DFT results

Task: estimate the rev-vdW-DF2 result for SiCl3 (C2/m) (+2.25% shear strain between [010] and [100]).
Answer: strain energy E_s 0.296 meV per atom and shear stress τ 0.143 GPa

Task: estimate the SevenNet-0 (machine-learned potential) result for a 2D slab of Mg2SnBr6 (strained +1.5% along both in-plane axes).
Answer: strain energy E_s 2.042 meV per atom and avg. in-plane σ_2D (tension > 0) 0.442 N/m

Q: What does DFT (PBEsol) give for tetragonal NaLiAsPN4 (I-4) (-1.5% uniaxial strain parallel to [001])?
A: The strain energy E_s is 0.646 meV per atom and the tension-positive uniaxial stress is -1.163 GPa.

Q: What does rigid-ion Morse (force field) give for trigonal Cu2ZnSnO4 (P-3m1) ((0001) plane strained biaxially by +1.5%)?
A: The strain energy E_s is 4.026 meV per atom and the mean biaxial stress (tension positive) is 3.155 GPa.

Q: What does DFT (PBEsol) give for tetragonal Ba2ZrTiO6 (P4/mmm) (+2.4% uniaxial strain parallel to [001])?
A: The strain energy E_s is 6.151 meV per atom and the tension-positive uniaxial stress is 5.929 GPa.

Q: What does PBE+D3(BJ) give for rhombohedral Sb2Se2Te (R-3m) ((0001) plane strained biaxially by +1%)?
A: The strain energy E_s is 1.334 meV per atom and the mean biaxial stress (tension positive) is 0.786 GPa.

Task: estimate the EAM (force field) result for tetragonal Fe6CoPt (P4/mmm) ((001) plane strained biaxially by +1%).
Answer: strain energy E_s 1.564 meV per atom and mean biaxial stress (tension positive) 2.185 GPa

Q: What does GFN1-xTB (tight binding) give for PbSiGe6 (Amm2) (-0.8% uniaxial strain along [010])?
A: The strain energy E_s is 0.426 meV per atom and the tension-positive uniaxial stress is -0.606 GPa.

Task: estimate the SevenNet-0 (machine-learned potential) result for Co4HfZrSi4 (C2/m) (+3.6% shear strain between [001] and [010]).
Answer: strain energy E_s 3.648 meV per atom and shear stress τ 2.433 GPa

Q: What does DFT (PBEsol) give for PbTiTa2Se8 (Cm) (+1.6% biaxial strain in the (001) plane)?
A: The strain energy E_s is 3.977 meV per atom and the mean biaxial stress (tension positive) is 1.541 GPa.

Q: What does MACE-MPA-0 (machine-learned potential) give for tetragonal Ni2AlSb (P4mm) ((100) plane strained biaxially by +3%)?
A: The strain energy E_s is 5.319 meV per atom and the mean biaxial stress (tension positive) is 1.782 GPa.

Task: estimate the PET-OMAD-S (machine-learned potential) result for orthorhombic InGa3PAs3 (Pmm2) (-1.5% uniaxial strain parallel to [010]).
Answer: strain energy E_s 1.527 meV per atom and tension-positive uniaxial stress -1.423 GPa